First-principles data

compound  symmetry  system  method  remark  result  expt.
Lu2PdAg  P4/mmm  -  PBEsol  -  mean atomic volume 21 Å3/atom  -
Au2MgTi  P63/mmc  -  r²SCAN+SOC  -  formation enthalpy -0.5 eV/atom  -
C4HfSi2Ta  P3m1  -  r2SCAN  -  lowest zone-center optical phonon frequency (negative if imaginary) 56.86 cm⁻¹  -
C4Ti2V3  C2/m  12 GPa  PET-OMAD-S (machine-learned potential)  without LO-TO splitting  highest-frequency Γ mode without LO–TO splitting 775 cm⁻¹  -
Ti4IrAu  P4/mmm  -  r²SCAN+SOC  -  formation enthalpy -0.6 eV/atom  -
Al3As3GaSb  P3m1  -  r2SCAN  -  direction-averaged hole mass m_h (harmonic mean) 0.246 m_e  -
HfS8Sn2Zr  I-4m2  -  GAM  doubtful  m_e* 0.19 m_e  -
GaPt8  I4/mmm  -  r2SCAN  -  mean atomic volume 15 Å3/atom  -
Ti2Nb2Ru  I4/mmm  -  HSE06  -  DOS near E_F (about ±0.2 eV) 0.834 states/eV per atom  -
CoIr2Ni  C2/m  +1.5% strain along the [100] axis, no transverse cell relaxation  HSE06  -  DOS near E_F (about ±0.2 eV) 0.417 states/eV per atom; spin polarization P close to the Fermi level -23.76 %; highest spin magnetic moment among all atomic sites 2.398 μB; total energy per atom referenced to zero strain 4.322 meV/atom; applied uniaxial stress (σ > 0 for tension) 6.796 GPa  -
cubic CdSe  F-43m  under uniaxial strain of +1.5% in the [111] direction  MN15  -  theoretical direct gap E_g,dir 2.423 eV  unstrained CdSe (sphalerite, F-43m): band gap = 1.7 eV (300 K, direct)
AcAgOSe  P4/nmm  +1.5% biaxial strain in the (110) plane, other dimensions held  PBEsol  -  total energy per atom referenced to zero strain 4.481 meV/atom; average in-plane normal stress (+ tensile, − compressive) 2.259 GPa  -
AlGaPt4Sc6  C2/m  -  AM05  doubtful: it includes the strain energy of another functional's geometry  formation enthalpy -1.0 eV/atom  -
O3ZnZr  R-3  constrained to the ZnTiO3 lattice  TASK  -  theoretical direct gap E_g,dir 4.986 eV  -
CuNiSb2Sr2  P-6m2  (0001) in-plane biaxial strain of -1.2%  HSE06  -  DOS near E_F (about ±0.2 eV) 0.204 states/eV per atom; total energy per atom referenced to zero strain 3.709 meV/atom; average in-plane normal stress (+ tensile, − compressive) -1.973 GPa  -
Nb3Se2Ta  P4mm  -  vdW-DF3-opt2  -  DOS near E_F (about ±0.2 eV) 0.624 states/eV per atom  -
AuPd4  I4/mmm  -  LDA  without LO-TO splitting  highest-frequency Γ mode without LO–TO splitting 210 cm⁻¹  -
L12 Fe3Ga  Pm-3m  shear strain of +4.5% between the [001] and [110] directions  r2SCAN  -  mean NN distance 2.534 Å; minimum first-shell coordination distance d_min of Ga 2.534 Å; largest Ga–ligand distance in the first coordination shell 2.616 Å  -
AgInRuH6  P312  -  HSE06  -  formation enthalpy 0.0 eV/atom  -
MgPd3Sc2  P4/mmm  2.5 GPa  r2SCAN  -  volume change -2.106 %  -
CNbV  R3m  -  r2SCAN  -  basal-plane resistivity scaling figure of merit (ρ_0λ) 11.85 10⁻¹⁶ Ω m²; c-axis resistivity scaling figure of merit (ρ_0λ) 10.27 10⁻¹⁶ Ω m²  -
InCdF3  Pm-3m  -  evGW@r²SCAN  -  theoretical electronic band gap 6.2 eV  -
HfTaMo4  Cmmm  -  LDA  -  DOS near E_F (about ±0.2 eV) 0.515 states/eV per atom  -
Mg2O7V2  C2/m  -  AM05  -  direction-averaged hole mass m_h (harmonic mean) 2.236 m_e  -
BiScO2S  P4mm  -  r²SCAN+D3(BJ)  -  direction-averaged hole mass m_h (harmonic mean) 0.625 m_e  -
BiCaSn2  P4/mmm  -  LAK  -  DOS near E_F (about ±0.2 eV) 0.500 states/eV per atom  -
AlNaSe2  C2  under uniaxial strain of +1.2% in the [010] direction  r2SCAN  -  unit-cell parameter a 6.000 Å; cell parameter along the b axis 14.34 Å; unit-cell edge length c 6.922 Å; crystallographic density D_x 2.320 g/cm3; mean NN distance 2.533 Å; minimum first-shell coordination distance d_min of Al 2.391 Å  -
CsKLi2Te2  P-3m1  -  r2SCAN  -  formation enthalpy -1.2 eV/atom  -
AgAu2Sn  I-4m2  -  LDA  -  DOS near E_F (about ±0.2 eV) 0.263 states/eV per atom; average Fermi velocity 9.533 10⁵ m/s  -
AlSeTe3TlZn  P1  -  SevenNet-l3i5 (machine-learned potential)  -  mean atomic volume 32 Å3/atom  -
Nb2Co  I4/mcm  +3% biaxial strain in the (110) plane  r2SCAN  -  unit-cell parameter a 6.061 Å; unit-cell edge length c 5.150 Å; crystallographic density D_x 8.613 g/cm3; mean NN distance 2.596 Å; minimum first-shell coordination distance d_min of Nb 2.565 Å; largest Nb–ligand distance in the first coordination shell 3.293 Å  -
ZrPt3Si2  P6/mmm  -  LDA (VWN)  -  DOS near E_F (about ±0.2 eV) 0.746 states/eV per atom  -